GdH₂Br [No. 166], temperature: 300, mass of: H, mass: 19.0 / Boltzmann equation in r2SCAN+U+rVV10, with H's mass set to 19 / mean relative phonon linewidth at 300 K (BTE, r2SCAN+U, one element's mass changed) 1.55 % / off-diagonal fraction of the phonon thermal conductivity at 300 K in an r2SCAN+U BTE calculation with the mass of one atomic species changed 2.35 % / four-phonon scattering fraction for heat-carrying phonons at 300 K (BTE, r2SCAN+U, one element's mass changed) 4.6 % / phonon MFP at 50% κ_L accumulation at 300 K from the r2SCAN+U BTE with the atomic mass of one element modified 24.9 nm
NaNb₂O₄(AsO₄) [No. 14] / r²SCAN / shear modulus 41 GPa / elastic modulus 103 GPa